r2SCAN+rVV10 gives C16H20CoO10 (P-1) a saturation magnetization of 0.088 T.

r²SCAN predicts that Rh2TaSn (I4/mmm) has a magnetic moment at the Rh site of 0.16 μ_B and a magnetic moment at the Ta site of 0.10 μ_B.

HSE gives CuC10N3H9Cl2 (C2) a maximum absolute local magnetic moment on Cu (atomic-sphere integration) of 0.69 μ_B.

r2SCAN+rVV10 gives AlKPo2 (I4/mcm) a compression modulus of 22 GPa.

r²SCAN predicts that intermetallic ScNbCo2 (P4/mmm) has a net magnetic moment μ of 0.53 μB per atom.

r²SCAN gives thallium rhenium fluoride (TlReF6) (R-3m) a conduction-band effective mass parallel to the ab plane of 9.8 m0 and an electron effective mass along [001] of 11 m0.

r2SCAN+rVV10 predicts that barium tin antimonide (Ba3Sn2Sb4) (C2/m) has a centre of gravity of the occupied Sb 5s states with respect to the Fermi energy of -8.98 eV, an antimony 5p occupation number per atom of 4.1 and a centre of gravity of the occupied Sb 5p states with respect to the Fermi energy of -2.18 eV.

r²SCAN predicts that erbium platinum fluoride (ErPtF7) (P21/c) has an energy separation ΔE to the next valence band of 0.00 eV.

r²SCAN predicts that intermetallic SrRhSn (C2/m) has a lightness (L*) of 78, a CIE 1976 a* coordinate of 1, a b* coordinate in CIELAB colour space of 9 and a chroma in the CIE L*a*b* colour space of 9.

r²SCAN gives lanthanum iridium arsenide (LaIrAs) (P63/mmc) a lightness (L*) of 70, a CIE 1976 a* coordinate of 3, a b* coordinate in CIELAB colour space of -3 and a chroma in the CIE L*a*b* colour space of 4.

r²SCAN gives potassium sodium indium oxide (K2Na3InO4) (Pnnm) an energy separation ΔE to the next valence band of 0.00 eV.

r2SCAN+rVV10 gives sodium thallium holmium iodide (Na2TlHoI6) (R3) a distance between the nearest holmium and iodine atoms of 3.01 Å, a distance between the nearest sodium and iodine atoms of 3.13 Å and a distance between the nearest thallium and iodine atoms of 3.36 Å.